| Formula | Case | Theory | Remark | Result |
|---|---|---|---|---|
| Ru(0001), with a quarter layer of O in hcp hollows (2×2) | reaction Ru(EtCp)2 → C14H17Ru* + H* (by C-H scission, with the H going to the surface's O; Ru(EtCp)2 = bis(ethylcyclopentadienyl)ruthenium) at a full inhibitor layer of (dimethylamino)trimethylsilane (bound by SiMe3(NMe2) → SiC3H9* + C2H6N*; 1.1 per nm²), 1.76 nm² cell, gas at 10 Pa | transition-state theory on optB88-vdW//r²SCAN+rVV10 | not checked against measurements; from a constrained structure, not a true saddle; the inhibitors move aside, over an unknown barrier; with estimated vibrations | log10 of the rate constant of the reaction from the adsorbed state in s⁻¹ (250 °C) -9.1 |
| amorphous MoO₃ slab with a surface OH density of 4.1 per nm², modeling the native oxide on molybdenum | reaction [C2H3O2]* + MoO2Cl2 → Cl* + [C2H3O2]MoO2Cl* at a full inhibitor layer of acetic acid (bound by AcOH + OH* → C2H3O2* + H2O; 4.1 per nm²), less one molecule per cell,, A = 1.46 nm², P = 10 Pa | transition-state theory on optB88-vdW//r²SCAN+rVV10 | not checked against measurements; a structure isn't fully relaxed; from a constrained structure, not a true saddle; one patch of a glass that a learned potential made; the product can fall back, so it assumes a further step that takes 1 s; the reference layer relaxed to a lower form; with estimated vibrations | log10 of the net rate per site in s⁻¹, ignoring competing reactions (250 °C) -6.4; log10 of the net rate per site in s⁻¹, ignoring competing reactions (400 °C) -8.2; log10 of the net rate per site in s⁻¹, ignoring competing reactions (550 °C) -9.3 |
| bare copper(111) | reaction Ru(tmm)(CO)3 → Ru(CO)3* + tmm* (Ru(tmm)(CO)3 = tricarbonyl(trimethylenemethane)ruthenium) at a full inhibitor layer of 1,2,4-triazole (bound by triazole → C2H2N3* + ½ H2; 5.4 per nm²), slab cell with a surface area of 1.48 nm² | r²SCAN+rVV10 | not checked against measurements; a lower path may exist; from a constrained structure, not a true saddle; the inhibitors move aside, over an unknown barrier | transition-state energy (relative to the separated reactants) 1.91 eV; activation barrier (from the adsorbed state) 2.36 eV; shift of the transition-state energy by the inhibitor (inhibited less uninhibited surface, each at its best site) 2.44 eV |
| bare cobalt(0001) | reaction [C2H5O]* + HfCl4 → Cl* + [C2H5O]HfCl3 at a full inhibitor layer of ethanol (bound by EtOH → C2H5O* + ½ H2; 5.4 per nm²), less one molecule per cell,, A = 1.47 nm², P = 10 Pa | transition-state theory on r²SCAN+rVV10 | not checked against measurements; from a constrained structure, not a true saddle; the reference layer relaxed to a lower form; the top may be a constrained point on the way into the layer; with estimated vibrations | Arrhenius activation energy of the reaction from the adsorbed state (250 °C) 0.29 eV; log10 of the prefactor of the reaction from the adsorbed state in s⁻¹ (250 °C) 12.4; log10 of the rate constant of the reaction from the adsorbed state in s⁻¹ (250 °C) 9.7; log10 of the reaction probability per collision (250 °C) -4.4 |
| clean TiN(100) surface | reaction Mo(CO)6 → Mo(CO)5* + CO* at a full inhibitor layer of pyrrole (bound by pyrrole → C4H4N* + ½ H2; 3.9 per nm²), slab cell with a surface area of 1.78 nm² | optB88-vdW//r²SCAN+rVV10 | not checked against measurements; from a constrained structure, not a true saddle; the inhibitors move aside, over an unknown barrier | transition-state energy (relative to the separated reactants) 1.53 eV; activation barrier (from the adsorbed state) 2.23 eV; shift of the transition-state energy by the inhibitor (inhibited less uninhibited surface, each at its best site) 2.34 eV |
| amorphous SiO₂ surface with an OH density of 4.1 nm⁻² | reaction [C7H5O2]* + MoO2Cl2 → Cl* + [C7H5O2]MoO2Cl at a full inhibitor layer of benzoic acid (bound by PhCOOH + OH* → C7H5O2* + H2O; 3.4 per nm²), slab cell with a surface area of 1.45 nm² | HSE06-D3(BJ)//r²SCAN+rVV10 | not checked against measurements; one patch of a glass that a learned potential made; the by-product is still bonded; the slab has a lower form | reaction energy (from the separated reactants to an intermediate that still holds the by-product) 0.57 eV |
| hydroxylated (1̄11) surface of monoclinic ZrO₂, with 4.5 bridging OH groups per nm² | reaction C2H5O* + H2O → EtOH + OH* at a full inhibitor layer of ethanol (bound by EtOH + OH* → C2H5O* + H2O; 4.5 per nm²), slab cell with a surface area of 1.33 nm² | optB88-vdW//r²SCAN+rVV10 | r2SCAN+rVV10 missed its lab check on layers' densities and losses; other bonds change too | reaction energy (from the separated reactants to the separated products) 0.37 eV; desorption energy of the gaseous product 0.67 eV |
| bare tantalum(110) | inhibitor layer of butanethiol (bound by BuSH → C4H9S* + ½ H2), slab cell with a surface area of 1.23 nm² | RPBE//r²SCAN+rVV10 | r2SCAN+rVV10 missed its lab check on layers' densities and losses | saturation coverage (until sites run out or further molecules gain over 2.0 eV less than the first) 4.1 molecules per nm² |